LAK on r2SCAN geometries gives a Zn atom (bonded to 4 O; 4.00 Å from the defect) at an O vacancy holding one H (charge -1; as H on metal; the missing O was bonded to 3 In and 1 Zn; nearest metals In at 1.9 Å, In at 2.2 Å, In at 2.2 Å, In at 2.4 Å and Zn at 2.9 Å) in amorphous 4:2:3 indium-gallium-zinc oxide (remark: such values missed their lab check; a learned potential made the glass; it may ionize in a larger cell; metals trap two of the electrons, and in HSE06 such forms are almost never as stable as charge +1; the sign means little, as η is near 1) a quadrupole coupling C_Q of ⁶⁷Zn of -18.1 MHz.
transition-state theory on rev-vdW-DF2//r2SCAN+rVV10 gives the reaction Hf(OiPr)4 → Hf(OiPr)3* + OiPr* (Hf(OiPr)4 = tetraisopropoxohafnium) on amorphous MoO3 slab with a surface OH density of 4.1 per nm², modeling the native oxide on molybdenum (1.46 nm² slab cell, gas phase at 10 Pa) (remark: this method missed its lab check on sticking probabilities; from a constrained structure, not a true saddle; includes a rearrangement of the surface; one patch of a glass that a learned potential made; with estimated vibrations) a log10 of the rate constant of the reaction from the adsorbed state in s⁻¹ (250 °C) of 9.8.
r2SCAN+rVV10//rev-vdW-DF2 predicts that an adlayer of atomic O on Si-terminated Mo5Si3(110) (1.01 nm² cell) (remark: not checked against measurements; lies above a mixture of thinner and denser layers in rev-vdW-DF2) has a mean formation energy per adsorbate (11.9 per nm², against O2(g)) of -3.57 eV.
ωB97M-V//ωB97X-D3(BJ) predicts that the gas-phase dissociation SiH2(OH2)⁻ (in loosely held pieces) → SiH(OH2) + H⁻ (remark: not checked against measurements) has a dissociation energy at 0 K of 3.39 eV.
B3LYP-D4/C-PCM predicts that the oxidation by CH3COOOH in aqueous solution of the Ge–Si bond in SiGe under native oxide (modeled as a Ge(OSiH3)3-SiH3 cluster) (stepwise oxidation mechanism, 3 additional explicit waters, etchant concentration 1 mol/L) (remark: this method missed its lab check; ωB97M-V's barriers for Ge and SiGe are far above those from measured etch rates) has a Gibbs energy rise at 25 °C (between the two points that set ωB97M-V's barrier) of 43.1 kJ/mol.
r2SCAN predicts that the Σ31 (651)[-111] symmetric tilt grain boundary in CsCl-type RuAl has a radius of the largest interstitial hole, to the nearest nucleus of 2.10 Å.
HSE06 on r2SCAN geometries predicts that a Ga atom (bonded to 5 O; to 4 O without the defect; 2.85 Å from the defect) at an O vacancy holding one H (charge +1; as H on metal; the missing O was bonded to 1 In and 2 Ga; nearest metals Ga at 1.9 Å, In at 2.0 Å, Ga at 2.9 Å, In at 3.1 Å and Zn at 3.3 Å) in amorphous 1:2:1 indium-gallium-zinc oxide (remark: such values missed their lab check; a learned potential made the glass; includes a lasting rearrangement of the glass) has a quadrupole coupling C_Q of ⁷¹Ga of 20.1 MHz.
transition-state theory on r2SCAN+rVV10 with PBEsol's prefactor gives an isolated Rh adatom at an Cu-alloyed A-type step edge on Rh(111) (Cu in alternate edge sites) (remark: this method missed its lab check on barriers; the program warned about an electronic state; the slab's magnetism may be an artefact; the added element's arrangement is assumed) a rate per path of descending the step by a hop (25 °C) of 0.025 s⁻¹, a rate per path of descending the step by a hop (100 °C) of 15 s⁻¹, a rate per path of descending the step by a hop (250 °C) of 23000 s⁻¹ and a rate per path of descending the step by a hop (400 °C) of 1.3e+06 s⁻¹.
r2SCAN gives an O atom (bonded to 1 Ga and 3 Zn at 1.84 to 2.14 Å) in non-crystalline Ga-Zn oxide of metal composition Ga:Zn = 1:2 (pristine structure from quench run 2) (remark: such values missed their lab check; a learned potential made the glass; the sign means little, as η is near 1) a quadrupole coupling C_Q of ¹⁷O of -3.37 MHz and a field-gradient asymmetry η of 0.90.
r2SCAN+rVV10 gives the etch step (*N)2(*NH)Zr(NH2) + HF(g) → (*N)2(*NH)ZrF + NH3(g) (HF replacing NH2; Zr in place of the reacting Si atom; the site also has a dative bond to *NH) on β-Si3N4(0001) with 6.0 NH2 and 6.0 NH per nm² (1.50 nm² cell) a zero-point correction to the reaction energy (from the separated reactants to the separated products) of 0.07 eV.
r2SCAN+rVV10 on rescaled PBEsol geometries gives the Cd impurity on the (100) surface of Ni in #225 ((9 -1 1) vicinal without reconstruction, 11.0 Å wide terraces separated by steps running along [011], Cd–Cd spacing 7.3 Å parallel to the steps, with respect to Cd replacing an outermost-layer Ni atom midway between steps) (remark: not checked against measurements) a site energy (in place of a step-edge Ni atom) of -0.01 eV, a site energy (in place of a top-layer Ni atom at the step's foot) of 0.74 eV, a site energy (attached to the step as an adatom, with the extra Ni atom at the bulk's energy) of -0.09 eV and a site energy (as an adatom on the terrace, with the extra Ni atom at the bulk's energy) of 0.23 eV.
PBEsol predicts that a rutile TiO2 supercell (8 formula units) containing 1 interstitial H plus 1 Dy substituting for Ti (space group P1, lowest-energy configuration sampled, fully relaxed at zero pressure, a ≤ b in the parent rutile frame) (remark: the same calculation in PBEsol on the r2SCAN+rVV10 structure missed its lab check) has an optical permittivity along a of 6.13, an optical permittivity along b of 6.17 and an optical permittivity along c of 6.99.